Relaxed structures from a DFT study of Te on P's site at the P core of the Lomer edge dislocation in GaP (F-43m)

They can include metastable forms and reference structures, such as a clean host or a free molecule. Learned potentials proposed many of the starting structures, and made any amorphous part.

The defect in the dipole's cell (Ga280P279Te, charge -1), relaxed in r2SCAN:
560
Lattice="19.1433 -19.3605 -1.9294 19.1434 19.3605 1.9258 0 0 15.4207" pbc="T T T"
Ga 19.165 -17.303 -0.002
P 17.366 -15.864 0
P 21.182 -15.923 -0.002
Ga 19.659 -11.772 -0.003
Ga 23.493 -11.815 -0.003
Ga 15.908 -11.672 -0.001
Ga 12.141 -11.517 0.001
P 25.493 -10.476 -0.004
P 21.596 -10.392 -0.003
P 10.208 -10.254 0.001
P 14.073 -10.267 0
P 17.821 -10.337 -0.002
Ga 8.298 -6.413 0
Ga 12.125 -6.413 -0.001
Ga 15.877 -6.311 -0.002
Ga 19.601 -6.225 -0.005
Ga 23.466 -6.215 -0.004
Ga 31.33 -6.151 -0.012
Ga 27.397 -6.143 -0.005
P 10.211 -5.161 -0.001
P 6.462 -5.022 -0.001
P 13.961 -5.023 -0.001
P 17.665 -4.842 -0.003
P 21.479 -4.835 -0.01
P 25.372 -4.781 -0.005
P 33.344 -4.777 -0.004
P 29.374 -4.687 -0.018
Ga 9 -1.19 -0.001
Ga 11.422 -1.191 -0.001
Ga 5.324 -0.79 0
Ga 15.097 -0.789 -0.002
Ga 1.465 -0.713 0
Ga 18.951 -0.711 -0.004
Ga 22.831 -0.654 -0.009
Ga 35.861 -0.669 -0.004
Ga 26.769 -0.637 -0.013
Ga 31.918 -0.594 -0.006
Ga 24.065 2.3 1.7
P 18.786 -18.648 1.926
Ga 21.394 -14.556 1.926
Ga 17.586 -14.504 1.925
P 23.404 -13.209 1.926
P 19.545 -13.137 1.926
P 15.833 -12.996 1.926
Ga 10.211 -8.962 1.927
Ga 14.07 -8.971 1.927
Ga 17.829 -8.997 1.926
Ga 21.606 -9.001 1.925
Ga 25.491 -9.04 1.921
P 8.275 -7.703 1.927
P 12.146 -7.703 1.927
P 15.95 -7.628 1.926
P 19.697 -7.591 1.926
P 23.541 -7.621 1.924
P 27.424 -7.59 1.918
Ga 10.212 -3.881 1.927
Ga 6.579 -3.714 1.927
Ga 13.846 -3.715 1.926
Ga 17.477 -3.483 1.925
Ga 21.3 -3.463 1.915
Ga 25.259 -3.395 1.934
Ga 33.477 -3.381 1.927
Ga 29.408 -3.296 1.934
P 8.456 -2.429 1.926
P 11.969 -2.43 1.927
P 4.92 -2.128 1.927
P 15.505 -2.128 1.926
P 19.298 -2.064 1.924
P 23.166 -2.046 1.909
P 27.256 -2.028 1.878
P 35.554 -2.035 1.924
P 31.552 -1.941 1.926
Ga 7.859 1.828 1.927
Ga 12.553 1.828 1.926
Ga 3.883 2.011 1.927
Ga 16.517 2.017 1.923
Ga 20.358 2.066 1.912
Ga 34.53 2.12 1.922
Ga 27.684 2.523 1.905
Ga 31.001 2.572 1.912
P 10.206 2.977 1.926
P 5.988 3.325 1.927
P 14.418 3.33 1.927
P 18.357 3.449 1.925
P 22.104 3.569 1.915
P 25.773 3.796 1.91
P 32.943 3.771 1.922
P 29.325 4.094 1.926
Ga 8.27 7.401 1.926
Ga 12.147 7.401 1.925
Ga 16.065 7.547 1.925
Ga 19.881 7.618 1.918
Ga 23.645 7.699 1.921
Ga 27.412 7.855 1.927
P 10.209 8.862 1.925
P 14.072 8.88 1.925
P 17.949 8.988 1.921
P 21.734 9.033 1.924
P 25.481 9.103 1.925
Ga 19.963 13.144 1.926
Ga 23.687 13.055 1.925
Ga 16.103 13.153 1.926
P 18.086 14.535 1.926
P 21.901 14.523 1.926
Ga 27.407 -6.172 3.849
Ga 31.338 -6.189 3.847
P 29.392 -4.751 3.845
Ga 21.922 4.918 3.849
Ga 10.215 10.308 3.85
Ga 14.08 10.315 3.845
P 12.157 11.762 3.841
Ga 19.165 -17.303 3.854
P 17.366 -15.863 3.85
P 21.182 -15.923 3.853
Ga 19.659 -11.771 3.854
Ga 23.494 -11.812 3.853
Ga 15.908 -11.672 3.854
Ga 12.141 -11.517 3.853
P 25.494 -10.468 3.853
P 21.597 -10.39 3.853
P 10.208 -10.254 3.853
P 14.073 -10.267 3.853
P 17.821 -10.338 3.854
Ga 8.298 -6.413 3.854
Ga 12.126 -6.412 3.854
Ga 15.88 -6.31 3.854
Ga 19.608 -6.219 3.854
Ga 23.468 -6.217 3.852
P 10.212 -5.161 3.854
P 6.463 -5.022 3.854
P 13.963 -5.023 3.854
P 17.668 -4.841 3.854
P 21.488 -4.827 3.854
P 25.385 -4.797 3.854
P 33.343 -4.787 3.851
Ga 8.999 -1.191 3.854
Ga 11.42 -1.192 3.854
Ga 5.325 -0.791 3.855
Ga 15.089 -0.792 3.853
Ga 22.683 -0.78 3.854
Ga 27.192 -0.818 3.857
Ga 1.467 -0.714 3.855
Ga 18.93 -0.716 3.854
Ga 35.868 -0.672 3.852
Ga 31.924 -0.588 3.854
P 7.427 0.512 3.854
P 12.988 0.513 3.854
P 3.519 0.664 3.855
P 16.886 0.672 3.854
P 20.741 0.732 3.854
Te 24.743 0.83 3.862
P 34.049 0.788 3.852
P 28.273 1.264 3.854
P 30.507 1.307 3.853
Ga 10.206 4.443 3.855
Ga 6.15 4.708 3.855
Ga 14.257 4.713 3.854
Ga 18.149 4.814 3.855
Ga 25.643 5.095 3.855
Ga 33.038 5.088 3.853
Ga 29.335 5.342 3.855
P 8.247 5.958 3.855
P 12.163 5.961 3.855
P 16.144 6.158 3.855
P 19.973 6.268 3.851
P 23.711 6.378 3.853
P 27.411 6.568 3.853
P 31.268 6.556 3.853
Ga 17.953 10.371 3.853
Ga 21.732 10.37 3.853
Ga 25.49 10.395 3.853
P 16.023 11.748 3.853
P 23.612 11.739 3.853
P 19.866 11.774 3.853
Ga 18.27 15.91 3.854
Ga 22.093 15.88 3.853
P 20.273 17.296 3.853
P 18.784 -18.649 5.781
Ga 21.395 -14.557 5.78
Ga 17.583 -14.508 5.781
P 23.405 -13.209 5.78
P 19.544 -13.14 5.781
P 15.835 -12.995 5.783
Ga 10.211 -8.963 5.781
Ga 14.069 -8.972 5.781
Ga 17.829 -8.997 5.781
Ga 21.607 -9 5.781
Ga 25.492 -9.038 5.783
P 8.275 -7.703 5.782
P 12.146 -7.703 5.781
P 15.95 -7.628 5.781
P 19.697 -7.591 5.781
P 23.541 -7.62 5.782
P 27.426 -7.587 5.785
Ga 10.212 -3.881 5.782
Ga 6.58 -3.714 5.782
Ga 13.846 -3.714 5.782
Ga 17.478 -3.482 5.782
Ga 21.303 -3.46 5.792
Ga 25.266 -3.389 5.773
Ga 33.478 -3.381 5.778
Ga 29.41 -3.291 5.755
P 8.456 -2.429 5.782
P 11.969 -2.429 5.782
P 4.92 -2.128 5.782
P 15.505 -2.128 5.782
P 19.299 -2.063 5.784
P 23.17 -2.044 5.798
P 27.268 -2.032 5.829
P 35.555 -2.035 5.779
P 31.554 -1.941 5.779
Ga 7.859 1.828 5.782
Ga 12.552 1.828 5.782
Ga 3.884 2.01 5.783
Ga 16.515 2.017 5.784
Ga 20.355 2.066 5.796
Ga 34.531 2.122 5.782
Ga 27.68 2.517 5.81
Ga 31 2.571 5.796
P 10.205 2.976 5.782
P 5.988 3.324 5.782
P 14.416 3.33 5.781
P 18.356 3.448 5.783
P 22.09 3.581 5.786
P 25.77 3.795 5.798
P 32.942 3.771 5.783
P 29.32 4.09 5.782
Ga 8.27 7.406 5.782
Ga 12.145 7.407 5.782
Ga 16.059 7.555 5.782
Ga 19.881 7.617 5.787
Ga 23.644 7.698 5.785
Ga 27.412 7.855 5.779
P 10.209 8.868 5.782
P 14.065 8.895 5.782
P 17.948 8.989 5.784
P 21.733 9.033 5.782
P 25.48 9.102 5.781
Ga 19.964 13.144 5.781
Ga 23.688 13.054 5.781
Ga 16.104 13.152 5.781
P 18.088 14.534 5.781
P 21.901 14.522 5.781
Ga 24.045 2.321 6.02
Ga 19.164 -17.303 7.708
P 17.366 -15.863 7.712
P 21.182 -15.923 7.708
Ga 19.659 -11.772 7.708
Ga 23.494 -11.814 7.708
Ga 15.91 -11.671 7.71
Ga 12.141 -11.516 7.709
P 25.493 -10.473 7.707
P 21.597 -10.392 7.707
P 14.074 -10.267 7.708
P 17.822 -10.337 7.709
P 10.213 -10.247 7.712
Ga 8.298 -6.412 7.709
Ga 12.126 -6.412 7.708
Ga 15.878 -6.311 7.709
Ga 19.602 -6.224 7.711
Ga 23.468 -6.212 7.708
Ga 27.401 -6.137 7.708
Ga 31.325 -6.146 7.714
P 10.212 -5.161 7.709
P 6.462 -5.022 7.709
P 13.962 -5.023 7.709
P 17.666 -4.842 7.709
P 21.48 -4.834 7.716
P 25.375 -4.778 7.71
P 33.343 -4.776 7.708
P 29.375 -4.677 7.719
Ga 9 -1.19 7.709
Ga 11.422 -1.191 7.71
Ga 5.324 -0.79 7.71
Ga 15.096 -0.789 7.71
Ga 1.466 -0.713 7.71
Ga 18.95 -0.708 7.711
Ga 26.741 -0.654 7.717
Ga 35.86 -0.667 7.707
Ga 22.835 -0.645 7.715
Ga 31.919 -0.594 7.71
P 7.427 0.512 7.71
P 12.991 0.513 7.709
P 3.519 0.665 7.71
P 16.894 0.674 7.71
P 20.767 0.726 7.715
P 34.047 0.798 7.707
P 28.22 1.227 7.718
P 30.46 1.273 7.708
Ga 10.206 4.443 7.709
Ga 6.15 4.708 7.709
Ga 14.259 4.712 7.71
Ga 18.151 4.813 7.713
Ga 21.932 4.902 7.739
Ga 25.669 5.115 7.727
Ga 33.042 5.09 7.711
Ga 29.341 5.349 7.706
P 8.247 5.959 7.709
P 12.164 5.961 7.709
P 16.145 6.158 7.709
P 19.982 6.257 7.718
P 23.717 6.374 7.712
P 27.427 6.588 7.716
P 31.275 6.56 7.705
Ga 10.214 10.31 7.712
Ga 14.077 10.32 7.716
Ga 17.949 10.377 7.71
Ga 21.732 10.373 7.71
Ga 25.491 10.396 7.709
P 23.612 11.74 7.708
P 12.153 11.768 7.719
P 16.019 11.752 7.71
P 19.865 11.776 7.709
Ga 18.27 15.91 7.709
Ga 22.093 15.88 7.708
P 20.273 17.297 7.709
P 24.604 0.866 7.752
P 18.783 -18.648 9.636
Ga 21.394 -14.556 9.636
Ga 17.587 -14.504 9.636
P 23.405 -13.209 9.635
P 19.546 -13.136 9.636
P 15.833 -12.997 9.636
Ga 10.215 -8.956 9.637
Ga 14.07 -8.973 9.637
Ga 17.829 -8.997 9.637
Ga 21.606 -9 9.635
Ga 25.491 -9.038 9.632
P 8.276 -7.701 9.637
P 12.149 -7.699 9.637
P 15.95 -7.629 9.637
P 19.696 -7.593 9.638
P 23.54 -7.62 9.634
P 27.423 -7.586 9.631
Ga 10.212 -3.882 9.637
Ga 6.58 -3.714 9.637
Ga 13.846 -3.714 9.637
Ga 17.479 -3.482 9.636
Ga 21.309 -3.445 9.637
Ga 25.255 -3.377 9.641
Ga 33.468 -3.376 9.637
P 8.456 -2.429 9.637
P 11.969 -2.43 9.637
P 4.919 -2.128 9.637
P 15.506 -2.129 9.636
P 19.299 -2.064 9.635
P 23.173 -2.031 9.632
P 27.199 -1.964 9.65
P 35.55 -2.034 9.635
P 31.542 -1.938 9.637
Ga 7.859 1.828 9.637
Ga 12.556 1.829 9.637
Ga 3.883 2.011 9.638
Ga 16.524 2.017 9.637
Ga 20.377 2.074 9.643
Ga 34.53 2.122 9.633
Ga 27.68 2.546 9.621
Ga 30.993 2.561 9.629
P 10.206 2.977 9.637
P 5.988 3.325 9.637
P 14.421 3.329 9.638
P 18.365 3.449 9.639
P 25.75 3.774 9.641
P 32.936 3.766 9.636
P 29.332 4.1 9.631
Ga 8.27 7.403 9.637
Ga 12.146 7.403 9.637
Ga 16.063 7.551 9.638
Ga 19.879 7.621 9.642
Ga 23.646 7.699 9.64
Ga 27.418 7.864 9.643
P 10.209 8.864 9.637
P 14.069 8.885 9.638
P 17.947 8.991 9.637
P 21.734 9.034 9.637
P 25.481 9.105 9.637
Ga 19.963 13.145 9.637
Ga 23.687 13.055 9.636
Ga 16.102 13.155 9.637
P 18.086 14.536 9.637
P 21.901 14.523 9.636
Ga 29.361 -3.256 9.675
Ga 24.116 2.165 9.659
P 22.153 3.537 9.658
Ga 19.164 -17.303 11.563
P 17.365 -15.864 11.561
P 21.181 -15.923 11.563
Ga 19.66 -11.771 11.564
Ga 23.494 -11.812 11.563
Ga 15.909 -11.673 11.563
Ga 12.141 -11.517 11.564
P 25.493 -10.468 11.562
P 21.597 -10.391 11.563
P 14.073 -10.268 11.564
P 17.821 -10.339 11.564
P 10.213 -10.247 11.563
Ga 8.298 -6.412 11.565
Ga 12.126 -6.412 11.566
Ga 15.878 -6.311 11.564
Ga 19.607 -6.218 11.563
Ga 23.467 -6.214 11.563
Ga 27.394 -6.163 11.564
Ga 31.328 -6.178 11.565
P 10.212 -5.16 11.565
P 6.462 -5.022 11.565
P 13.963 -5.023 11.565
P 17.666 -4.842 11.564
P 21.486 -4.827 11.562
P 25.375 -4.791 11.563
P 33.337 -4.783 11.562
P 29.375 -4.74 11.566
Ga 9.001 -1.19 11.564
Ga 11.422 -1.191 11.565
Ga 5.324 -0.791 11.565
Ga 15.098 -0.79 11.564
Ga 1.464 -0.714 11.565
Ga 18.958 -0.711 11.563
Ga 22.85 -0.668 11.561
Ga 35.862 -0.671 11.562
Ga 26.805 -0.599 11.558
Ga 31.911 -0.584 11.561
P 7.427 0.511 11.565
P 12.993 0.512 11.564
P 3.518 0.664 11.565
P 16.9 0.669 11.563
P 20.776 0.721 11.563
P 24.655 0.806 11.558
P 34.042 0.789 11.561
P 28.223 1.289 11.562
P 30.465 1.289 11.562
Ga 10.206 4.443 11.565
Ga 6.15 4.708 11.565
Ga 14.259 4.713 11.565
Ga 18.153 4.817 11.565
Ga 21.93 4.896 11.568
Ga 25.656 5.097 11.563
Ga 33.038 5.087 11.562
Ga 29.34 5.348 11.561
P 8.247 5.958 11.565
P 12.164 5.961 11.565
P 16.146 6.158 11.566
P 19.983 6.261 11.566
P 23.713 6.373 11.565
P 27.418 6.574 11.564
P 31.273 6.561 11.562
Ga 10.212 10.311 11.563
Ga 14.077 10.319 11.56
Ga 17.949 10.377 11.565
Ga 21.733 10.373 11.564
Ga 25.49 10.399 11.563
P 23.612 11.742 11.564
P 12.153 11.766 11.56
P 16.019 11.751 11.564
P 19.865 11.776 11.564
Ga 18.267 15.912 11.564
Ga 22.092 15.88 11.564
P 20.271 17.296 11.563
P 18.783 -18.649 13.491
Ga 21.394 -14.557 13.49
Ga 17.583 -14.509 13.491
P 23.404 -13.209 13.49
P 19.543 -13.14 13.491
P 15.835 -12.995 13.491
Ga 10.21 -8.963 13.494
Ga 14.068 -8.973 13.492
Ga 17.827 -8.998 13.49
Ga 21.606 -9.001 13.491
Ga 25.489 -9.04 13.493
P 8.275 -7.702 13.493
P 12.145 -7.704 13.493
P 15.949 -7.629 13.492
P 19.695 -7.593 13.489
P 23.539 -7.622 13.491
P 27.421 -7.589 13.494
Ga 10.212 -3.881 13.493
Ga 6.579 -3.714 13.493
Ga 13.846 -3.714 13.492
Ga 17.477 -3.482 13.491
Ga 21.306 -3.447 13.488
Ga 25.248 -3.38 13.485
Ga 33.469 -3.379 13.487
Ga 29.361 -3.26 13.456
P 8.455 -2.429 13.492
P 11.968 -2.43 13.492
P 4.919 -2.128 13.493
P 15.505 -2.128 13.492
P 19.297 -2.064 13.491
P 23.167 -2.032 13.492
P 27.187 -1.959 13.475
P 35.55 -2.035 13.489
P 31.542 -1.939 13.486
Ga 7.859 1.828 13.492
Ga 12.558 1.828 13.491
Ga 3.883 2.01 13.493
Ga 16.528 2.016 13.489
Ga 20.382 2.07 13.484
Ga 34.529 2.12 13.49
Ga 24.134 2.152 13.465
Ga 27.685 2.553 13.497
Ga 30.994 2.563 13.492
P 10.207 2.975 13.492
P 5.988 3.324 13.492
P 14.424 3.328 13.49
P 18.37 3.446 13.489
P 22.164 3.527 13.475
P 25.752 3.775 13.487
P 32.937 3.766 13.489
P 29.337 4.104 13.494
Ga 8.269 7.405 13.492
Ga 12.145 7.407 13.492
Ga 16.06 7.555 13.491
Ga 19.879 7.622 13.489
Ga 23.647 7.7 13.488
Ga 27.418 7.864 13.484
P 10.208 8.867 13.492
P 14.066 8.893 13.491
P 17.947 8.992 13.492
P 21.734 9.034 13.491
P 25.482 9.105 13.49
Ga 19.962 13.145 13.491
Ga 23.687 13.056 13.491
Ga 16.099 13.155 13.492
P 18.085 14.535 13.491
P 21.9 14.523 13.491
P 7.427 0.512 15.42
P 12.992 0.513 15.419
P 3.518 0.665 15.421
P 16.896 0.672 15.418
P 20.769 0.723 15.414
P 24.62 0.84 15.377
P 34.045 0.794 15.417
P 28.225 1.247 15.408
P 30.464 1.276 15.417
Ga 10.206 4.442 15.418
Ga 6.15 4.707 15.419
Ga 14.261 4.711 15.417
Ga 18.154 4.812 15.413
Ga 21.938 4.898 15.389
Ga 25.67 5.115 15.402
Ga 33.042 5.089 15.414
Ga 29.342 5.35 15.421
P 8.247 5.957 15.418
P 12.165 5.959 15.418
P 16.148 6.156 15.417
P 19.987 6.254 15.41
P 23.719 6.374 15.415
P 27.428 6.588 15.412
P 31.276 6.561 15.42
Ga 10.212 10.309 15.421
Ga 14.078 10.316 15.424
Ga 17.948 10.378 15.418
Ga 21.732 10.373 15.418
Ga 25.491 10.396 15.418
P 23.612 11.74 15.418
P 12.155 11.761 15.424
P 16.018 11.752 15.419
P 19.864 11.776 15.419
Ga 18.267 15.911 15.419
Ga 22.091 15.88 15.419
P 20.271 17.296 15.419
